DFT results

formula	symmetry	system	method	share of the lattice thermal conductivity that is tunnelling between modes at 300 K by the Boltzmann equation in a learned potential [%]	share of the heat-carrying phonons' scattering that is by four-phonon collisions at 300 K by the Boltzmann equation in a learned potential [%]	free path beyond which half of the heat is carried at 300 K by the Boltzmann equation in a learned potential [nm]	lattice thermal conductivity along a at 300 K by the Boltzmann equation in a learned potential [W/(m K)]	lattice thermal conductivity along b at 300 K by the Boltzmann equation in a learned potential [W/(m K)]	lattice thermal conductivity along c at 300 K by the Boltzmann equation in a learned potential [W/(m K)]
MgCdZnP2 (magnesium cadmium zinc phosphide)	I4_1/acd, #142	temperature: 300	Boltzmann equation in PET-MAD, on a structure that the potential relaxed and DFT didn't	38.85	10.5	23.4	0.75	0.75	0.61
Os8Al4Ge3Si6	C2/c	temperature: 300	Boltzmann equation in PET-MAD, on a structure that the potential relaxed and DFT didn't	20.50	8.4	13.5	2.15	2.48	1.99
MgAs4 (magnesium arsenide)	P4_12_12, #92	temperature: 300	Boltzmann equation in PET-MAD, on a structure that the potential relaxed and DFT didn't	3.50	6.1	51.3	4.02	4.02	3.22
Be2GeS4	P-42m, #111	temperature: 300, grain: 20	Boltzmann equation in PET-MAD, on a structure that the potential relaxed and DFT didn't	0.00	3.0	138.7	28.40	28.40	34.55
Zn2SiO4	I-42d	temperature: 300	Boltzmann equation in PET-MAD, on a structure that the potential relaxed and DFT didn't	2.32	5.6	69.9	10.96	10.96	11.87
Mg3WO6 (magnesium tungsten oxide)	R3, #146	temperature: 300	Boltzmann equation in PET-MAD, on a structure that the potential relaxed and DFT didn't	5.91	3.8	31.3	6.61	6.61	6.10
Hf2TaO2N3	Cmcm, #63	temperature: 300, grain: 20	Boltzmann equation in PET-MAD, on a structure that the potential relaxed and DFT didn't	4.54	9.0	40.9	13.64	7.31	10.42
YZrNi2SnSb	P-4m2	temperature: 300	Boltzmann equation in PET-MAD, on a structure that the potential relaxed and DFT didn't	1.88	5.0	17.9	7.33	7.33	6.64
NaFeSnO4 (sodium iron tin oxide)	P2/m, #10	temperature: 300	Boltzmann equation in PET-OMat, on a structure that the potential relaxed and DFT didn't	6.97	14.4	12.9	4.71	6.48	1.67
Mg2VSbO6	R3, #146	temperature: 300, grain: 50	Boltzmann equation in PET-OMat, on a structure that the potential relaxed and DFT didn't	5.76	3.7	30.5	6.58	6.58	6.82
half-Heusler LiZnAs	F-43m	temperature: 300	Boltzmann equation in PET-MAD, on a structure that the potential relaxed and DFT didn't	1.02	8.7	30.1	6.48	6.48	6.48
Fe2TeO6	P4_2/mnm, #136	temperature: 300	Boltzmann equation in PET-OMat, on a structure that the potential relaxed and DFT didn't	2.26	3.5	53.6	14.53	14.53	20.39
TiWO5	C2/m	temperature: 300	Boltzmann equation in PET-MAD, on a structure that the potential relaxed and DFT didn't	8.41	8.1	18.3	4.07	9.04	5.82
HfCoAs (hafnium cobalt arsenide)	F-43m, #216	temperature: 300	Boltzmann equation in PET-MAD, on a structure that the potential relaxed and DFT didn't	0.37	4.3	58.8	12.95	12.95	12.95
Cu3VTeS3	R3m, #160	temperature: 300, grain: 50	Boltzmann equation in PET-MAD, on a structure that the potential relaxed and DFT didn't	0.75	13.5	121.3	7.24	7.24	7.31
Ni8O9 (nickel oxide)	R-3m, #166	temperature: 300	Boltzmann equation in PET-OMat, on a structure that the potential relaxed and DFT didn't	5.34	7.6	56.2	18.41	18.41	18.27
Pt2TiO6 (platinum titanium oxide)	P4_2/mnm, #136	temperature: 300	Boltzmann equation in PET-MAD, on a structure that the potential relaxed and DFT didn't	1.34	3.2	87.9	27.87	27.87	34.08
MgCrRhO4 (magnesium chromium rhodium oxide)	Imma, #74	temperature: 300	Boltzmann equation in PET-OMat, on a structure that the potential relaxed and DFT didn't	0.59	3.3	169.7	55.79	45.28	45.15
Zn4BiSb7 (zinc bismuth antimonide)	P2_1, #4	temperature: 300	Boltzmann equation in PET-MAD, on a structure that the potential relaxed and DFT didn't	1.51	8.9	157.7	4.78	3.51	4.75
CaNi2V2O8	I41cd	temperature: 300	Boltzmann equation in PET-OMat, on a structure that the potential relaxed and DFT didn't	35.05	11.7	22.0	1.89	1.89	1.73
CdZn3O4	P-4m2	temperature: 300	Boltzmann equation in PET-MAD, on a structure that the potential relaxed and DFT didn't	3.37	9.5	20.9	13.52	13.52	4.81
NbVO5	P4/n	temperature: 300	Boltzmann equation in PET-MAD, on a structure that the potential relaxed and DFT didn't	7.73	10.7	19.8	5.94	5.94	3.27
La3AcSn4O14 (lanthanum actinium tin oxide)	R-3m, #166	temperature: 300	Boltzmann equation in PET-MAD, on a structure that the potential relaxed and DFT didn't	11.00	9.0	37.1	4.07	4.07	4.94
AgCd2InS4	I-42m	temperature: 300	Boltzmann equation in PET-MAD, on a structure that the potential relaxed and DFT didn't	9.27	38.5	11.3	1.15	1.15	1.18